[PBEsol+DMFT] Co5AlCu (I4mm): largest lasting moment of a d shell in the paramagnet = 0.941 μB, largest instantaneous moment of a d shell = 1.647 μB, mass enhancement of the quasiparticles = 2.309
[PBEsol+DMFT] Co2PtSiGe (Amm2), at 6 gigapascals: largest lasting moment of a d shell in the paramagnet = 0.390 μB, largest instantaneous moment of a d shell = 1.432 μB, mass enhancement of the quasiparticles = 1.661
[PBEsol+DMFT] Cr2Ru3Cu (P4/mmm): largest lasting moment of a d shell in the paramagnet = 0.407 μB, largest instantaneous moment of a d shell = 2.063 μB, mass enhancement of the quasiparticles = 1.297
[PBEsol+DMFT] Fe2NiB (I-4): largest lasting moment of a d shell in the paramagnet = 1.611 μB, largest instantaneous moment of a d shell = 2.284 μB, mass enhancement of the quasiparticles = 2.917
[PBEsol+DMFT] SrRuO3 (P63mc), at 20 gigapascals: largest lasting moment of a d shell in the paramagnet = 0.591 μB, largest instantaneous moment of a d shell = 1.588 μB, mass enhancement of the quasiparticles = 1.706
[PBEsol+DMFT] Mn2FePd6 (Fmmm) (remark: not the ground state): largest lasting moment of a d shell in the paramagnet = 3.942 μB, largest instantaneous moment of a d shell = 4.038 μB
[PBEsol+DMFT] Sc2MnCuSn4 (Amm2): largest lasting moment of a d shell in the paramagnet = 2.206 μB, largest instantaneous moment of a d shell = 2.743 μB
[PBEsol+DMFT] Co2AlSn (I4/mmm): largest lasting moment of a d shell in the paramagnet = 0.356 μB, largest instantaneous moment of a d shell = 1.343 μB, mass enhancement of the quasiparticles = 1.706
[PBEsol+DMFT] B20 MnSi (P213): largest lasting moment of a d shell in the paramagnet = 0.659 μB, largest instantaneous moment of a d shell = 1.956 μB, mass enhancement of the quasiparticles = 1.813
[PBEsol+DMFT] C16Co2F24Se8 (P-1), fixed C16Co2F24S8 cell: largest lasting moment of a d shell in the paramagnet = 0.286 μB, largest instantaneous moment of a d shell = 1.355 μB
[PBEsol+DMFT] AuCuBr6 (R-3): largest lasting moment of a d shell in the paramagnet = 0.004 μB, largest instantaneous moment of a d shell = 0.239 μB
[PBEsol+DMFT] Zr2CoSi2 (Immm): largest lasting moment of a d shell in the paramagnet = 0.166 μB, largest instantaneous moment of a d shell = 1.411 μB, mass enhancement of the quasiparticles = 1.170